DFT results

Q: What does DFT (r2SCAN) give for Cs₁₀Si₄Te₃ in P1, #1?
A: The net magnetization is 0.0 Bohr magnetons per atom.

Task: estimate the r²SCAN+rVV10 result for CHf₂I₂ in P3̄m1, #164.
Answer: net magnetization 0.0 Bohr magnetons per atom